Calculated properties

Formula; Symmetry; Theory; Result; measured
Li₃N (lithium nitride); P6/mmm; r²SCAN; "ab-plane effective electron mass 0.38 m_e; m_e*[001] 0.33 m_e"; -
Y₂Cu₂In₃; C2/m; r²SCAN; formation energy from the elements -0.4 eV/atom; -
Cu₂S (copper(I) sulfide); P4₃2₁2; r²SCAN; "K/G 3.19; longitudinal speed of sound 4.90 km s⁻¹; shear sound velocity 2.31 km s⁻¹; average speed of sound 2.60 km s⁻¹; Debye characteristic temperature 317 K; minimum phonon thermal conductivity 0.89 W/(m·K)"; Cu2S (phase not stated): Debye temperature = 145 K
C₁₃H₁₃N₃O₄; Pc; r2SCAN+rVV10 shifted to the HSE06 gap; "n_∞ 1.81; high-frequency dielectric constant 3.28; real refractive index (589 nm) 1.88; zero-frequency electronic birefringence Δn(0) 0.333; double refraction for 589 nm light 0.375; ν_d 14"; -
C₂H₆N₈O₃Pb; P2₁/c; r2SCAN+rVV10; "effective mass of holes at 10° to the c-axis 4.7 m_e; hole mass along the b-axis 12 m_e; m* of holes at 10° from the normal to (100) 17 m_e"; -
Hg₃Te₂IBr; C2/m; r2SCAN+rVV10; "G 8.6 GPa; tensile modulus 23.0 GPa; Poisson's ratio 0.33; crystallographic density D_x 7.61 g/cm^3; hydrostatic bulk modulus 22.6 GPa; universal elastic anisotropy index 0.54"; Hg3Te2IBr (monoclinic): density = 7.585 g/cm³ (calculated from lattice parameters, X-ray density)
Rb₂SiF₆ (rubidium hexafluorosilicate); Fm3̄m; r²SCAN; "d_NN(Si–F) 1.70 Å; d_NN(Rb–F) 3.00 Å"; -
RbAlTe2; I4/mcm; r2SCAN+rVV10; formation energy from the elements -1.0 eV/atom; -
Ti₂FeCoIr₂Al₂; P4̄m2; r²SCAN; Co spin moment magnitude (with SOC) 1.39 Bohr magnetons; -
SrMnGe₂S₆; C2/c; r2SCAN+rVV10; "abs(C_Q) for Mn 65.4 MHz; highest-frequency Mn NQR line 19.6 MHz; principal EFG component V_zz at the Ge site 3.49 ×10²¹ V/m²; quadrupole asymmetry parameter for germanium 0.80; abs(C_Q) for Ge 16.5 MHz; highest-frequency Ge NQR line 2.61 MHz"; -
YSc₂Ga₆; P6/mmm; r²SCAN; "reflectivity (450 nm) 58 %; reflectivity (550 nm) 56 %; reflectivity (633 nm) 51 %; reflectivity (650 nm) 51 %"; -
CaSn₂Te₄; Cmcm; HSE06; calculated E_gap 0.0 eV; -
LaNi₂Al₃; Cmcm; r²SCAN; "unscreened free-electron (Drude) plasma energy 3.34 eV; lowest bare plasma energy over all polarisations 3.01 eV; energy of the lowest-lying plasmon 14.57 eV; absorptance averaged over the solar spectrum in the opaque limit 45 %; VLT (10 nm film) 22 %; width of the energy range where the principal components of Re ε differ in sign 0.00 eV"; -
C₁₀H₁₀Cl₂N₂; C2/c; r2SCAN+rVV10; "density of states effective mass for electrons 8.9 m_e; conduction-band effective DOS at 300 K 6.7e+20 cm^-3; energy separation between the two lowest conduction bands 0.00 eV; effective mass (holes) 9.9 m_e; hole density-of-states effective mass 14 m_e; effective DOS N_v (T = 300 K) 1.4e+21 cm^-3"; -
MgMnSi2O6; C2/c; HSE06; size of the largest magnetic moment inside any manganese atomic sphere 4.21 Bohr magnetons; -
Mg₆Ga₅Al; Immm; r²SCAN; "interband contribution to ε_2 at 3 eV 13; interband contribution to ε_2 at 5 eV 1.9"; -
C15 EuAl₂; -; r²SCAN; average volume per atom 22 Å^3/atom; -
Pd8Ga2B; C2/m; r²SCAN; "reflectivity (450 nm) 54 %; reflectivity (550 nm) 58 %; reflectivity (633 nm) 59 %; reflectivity (650 nm) 59 %"; -
Rb2VOF5; I4mm; r²SCAN; "density of states effective mass for electrons 15 m_e; conduction-band effective DOS at 300 K 1.4e+21 cm^-3; energy separation between the two lowest conduction bands 0.82 eV; effective mass (holes) 20 m_e; hole density-of-states effective mass 23 m_e; effective DOS N_v (T = 300 K) 2.9e+21 cm^-3"; -
BaCr(AsO₄)₂; C2/m; r2SCAN+U; "principal EFG component V_zz at the Ba site -14.9 ×10²¹ V/m²; quadrupole asymmetry parameter for barium 0.12; abs(C_Q) for Ba 85.3 MHz; highest-frequency Ba NQR line 42.7 MHz; principal EFG component V_zz at the Cr site -6.88 ×10²¹ V/m²; quadrupole asymmetry parameter for chromium 0.96"; -
CsRbSiTeS₂; C2/m; r2SCAN+rVV10; valence-band separation E_v1 − E_v2 0.23 eV; -
BaAg2MnV2O8; P-3; HSE06; size of the largest magnetic moment inside any manganese atomic sphere 4.20 Bohr magnetons; -
CaBi₂O₅; P2₁/c; r²SCAN; "hole mass along the b-axis 1.1 m_e; effective mass of holes at 2° to the c-axis 6.1 m_e"; -
Ac₃AgSiS₇; P6₃; r²SCAN; "average volume of silver atoms by Bader partitioning 18.5 Å3; average volume of actinium atoms by Bader partitioning 24.3 Å3; average volume of silicon atoms by Bader partitioning 5.5 Å3; average volume of sulfur atoms by Bader partitioning 29.0 Å3"; -
V₃CrGa₂N₂; P3m1; r²SCAN; "d ln M/d ln V 3.04; hydrostatic bulk modulus 160 GPa"; -
La₂Mn₂C₃; C2/m; r²SCAN; "La 5d PDOS at E_F (states/eV/La atom) 0.50; La 4f PDOS at E_F (states/eV/La atom) 0.080; Mn 3d PDOS at E_F (states/eV/Mn atom) 0.68; C 2p PDOS at E_F (states/eV/C atom) 0.17"; -
double perovskite Sr₂CuOsO₆; -; r²SCAN; C16 -0.6 GPa; -
Cs₃Ce₂ThTe₆; C2/m; r2SCAN+rVV10; average volume per atom 42 Å^3/atom; -
C₁₂H₁₀Cl₂N₂Zn; P1̄; r2SCAN+rVV10 shifted to the HSE06 gap; "calculated offset of the absorption onset above the band gap 0.12 eV; photon energy hν at the 10 per micron onset of direct absorption 3.04 eV; direct-transition absorption coefficient α(589 nm) 0.00 per μm; ideal PCE at 0.5 μm absorber thickness (direct transitions only) 4.7 %"; -
ScZrPd₂; Cmcm; r²SCAN; "d_NN(Zr–Pd) 2.70 Å; d_NN(Sc–Pd) 2.74 Å"; -
ScMnCoP₂; I4̄m2; r²SCAN; interband ε_2 averaged over 800–2500 nm 29; -
FePd₂Au; P4/mmm; r²SCAN; "lightness in the CIE L*a*b* color space 86; CIE 1976 a* coordinate -1; CIELAB b* 4; chroma in the CIE L*a*b* colour space 4"; -